Simulation summary

AlMe2Cl adsorbed on θ-TaN(0001), with a full layer of NH in the places of the next N (coverage 1.12 per nm², intact) was studied in vdW-DF2 (remark: not checked against measurements; an idealized termination; counts from the monomer, though the vapour can be largely dimers), where its binding energy to the surface (negative if bound) equals -0.67 eV. The band of the symmetric Mo-Cl stretch of Cl bonded to Mo (one mode per cell) at the reacting site before the step O-MoCl4* + NH3 → O-MoCl3(NH2)* + HCl (earlier: MoCl5 binds at O-H and loses Cl as HCl) on (101) surface of α-cristobalite SiO2 with 4.9 Q³ silanols/nm² (1.6 nm² surface cell) was studied in GGA-PBEsol (remark: not checked against measurements), where its IR intensity per cell from the dynamic dipole normal to the surface equals 25 km/mol. Within RPBE//rev-vdW-DF2, the reaction MoCl5(g) + 5/4 N2H4(g) → Mo(s) + 5/4 N2(g) + 5 HCl(g), per Mo atom deposited (remark: this method missed its lab check, putting depositions too far uphill) is found to have a ΔE_el for the reaction of -0.02 eV, a reaction Gibbs energy at 200 °C with all gaseous species at partial pressures of 1 bar of -3.11 eV, a reaction Gibbs energy at 300 °C with all gaseous species at partial pressures of 1 bar of -3.63 eV and a reaction Gibbs energy at 400 °C with all gaseous species at partial pressures of 1 bar of -4.15 eV. The recoil ejection of Cl from the surface of HCl-treated Si(111) (starting termination of one H per top Si, uptake of 1.7 HCl per nm²) (4.911 eV Cl recoil perpendicular to and away from the surface, site 0.26 Å below the outermost atom, 1 Cl–Si surface bond, cell area 1.15 nm², 0 K, one run) was studied in r²SCAN molecular dynamics, where its magnetisation integrated within the Cl's atomic spheres at t = 10.28 fs equals 0.00 μB, its magnetisation integrated within the Cl's atomic spheres at t = 22.83 fs equals 0.00 μB, its magnetisation integrated within the Cl's atomic spheres at t = 38.23 fs equals 0.00 μB, its magnetisation integrated within the Cl's atomic spheres at t = 55.83 fs equals 0.36 μB and its magnetisation integrated within the Cl's atomic spheres at t = 80.03 fs equals 0.45 μB. Within r²SCAN+rVV10, the band of the Ge-H stretch of GeH bonded to three Ge (4 modes per cell) on Ge(100)-(2×1) with coadsorbed OH and H (one pair per dimer, all OH along one edge of the dimer row) (1.3 nm² surface cell) is found to have an average length of the stretching bonds of 1.540 Å and an interatomic force constant along the bond axis, from the Cartesian Hessian of 15.2 eV/Å². The point defect B_W in 2H-S2W was studied in r²SCAN+rVV10 (remark: this charge state isn't settled), where its Bader charge on B for defect charge state q = -1 equals 1.61 e. Hacac adsorbed on Al/Sc-terminated Al3Sc(111) (Hacac: acetylacetone (enol)) was studied in detailed balance with unit sticking on optB88-vdW//rev-vdW-DF2 (remark: the same calculation in rev-vdW-DF2 missed its lab check on binding energies), where its log10(k_d/s⁻¹) for desorption at 200 °C equals -0.3, its log10(k_d/s⁻¹) for desorption at 300 °C equals 2.9 and its log10(k_d/s⁻¹) for desorption at 400 °C equals 5.2. H_i in amorphous InGaZnO4 with a low mass density of 4.75 g/cm³ (mean value over samples) was studied in DD-PBE0 + transition-state theory with r²SCAN prefactors (remark: a learned potential made the glass; the activation energy is too high, to judge by measurements), where its log10 of the defect diffusivity in cm²/s, charge +1, 100 °C equals -22.3, its log10 of the defect diffusivity in cm²/s, charge +1, 200 °C equals -17.9, its log10 of the defect diffusivity in cm²/s, charge +1, 300 °C equals -15.1 and its log10 of the defect diffusivity in cm²/s, charge +1, 400 °C equals -13.1. an unsupported (0001) slab of corundum-type α-Ga2O3 (space group R-3c) containing 6 cation layers (indexed in a 5.0 × 5.0 × 13.4 Å basis, double-sided HF adsorption, 1 per side per 22 Å² cell) was studied in r²SCAN+rVV10 (remark: not checked against measurements), where its expansion (+) or contraction (−) of the 1–2 cation layer spacing relative to bulk (numbering starts at the outermost layer, both faces averaged) equals -7.9 %, its expansion (+) or contraction (−) of the 2–3 cation layer spacing relative to bulk (numbering starts at the outermost layer, both faces averaged) equals 2.2 % and its expansion (+) or contraction (−) of the 3–4 cation layer spacing relative to bulk (numbering starts at the outermost layer, both faces averaged) equals -0.2 %. Within scalar-relativistic LDA, a single gas-phase pair of neutral P and Cr atoms (lowest electronic state found, relative to the separated-atom limit) (remark: not checked against measurements) is found to have an interatomic potential at 0.2 Å of 6969.9 eV, an interatomic potential at 0.25 Å of 4460.9 eV, an interatomic potential at 0.3 Å of 2953.8 eV, an interatomic potential at 0.35 Å of 2000.7 eV, an interatomic potential at 0.4 Å of 1403.1 eV and an interatomic potential at 0.45 Å of 1015.7 eV. The reaction NH2* + PhCOOH → C7H5O2* + NH3 (PhCOOH = benzoic acid) on amorphous Si3N4 with 4.3×10¹⁴ cm⁻² NH2 and 4.3×10¹⁴ cm⁻² NH (surface cell area 1.16 nm²) was studied in r²SCAN+rVV10 (remark: not checked against measurements; its edge-sharing tetrahedra may be unusually reactive; one patch of a glass that a learned potential made; the slab has a lower form), where its E(adsorbed products) − E(separated reactants) equals -1.01 eV, its overall reaction energy, separated reactants to separated products equals -0.68 eV and its gaseous product desorption energy equals 0.33 eV. nucleophilic cleavage of the Si–O bond of Si(OH)3–OSn(OH)3, a molecular model of tin silicate, by the F⁻ ion in water (3 extra explicit H2O, [etchant] = 1 M, associative pathway) was studied in ωB97M-V/C-PCM//B3LYP-D4 (remark: this method missed its lab check; includes the metal's uptake of water; the metal may hold too few waters; forms with a further bridge, which can be much lower, were left out), where its Gibbs free energy of the reactant complex relative to the separated reactants at 25 °C equals -68.8 kJ mol⁻¹, its ΔG_TS1 relative to the sum of the isolated reactants (Si–F bond making, T = 25 °C) equals -16.6 kJ mol⁻¹, its ΔG of the first intermediate (adduct) vs. separated reactants at 25 °C equals -24.7 kJ mol⁻¹, its ΔG(separated reactants → TS2) at 25 °C with 2 H transfers in TS2 equals -7.5 kJ mol⁻¹, its ΔG of the second intermediate vs. separated reactants (adduct, 25 °C) equals -48.8 kJ mol⁻¹ and its G(TS3, Si-O breaking) − ΣG(isolated reactants) at 25 °C equals -35.9 kJ mol⁻¹.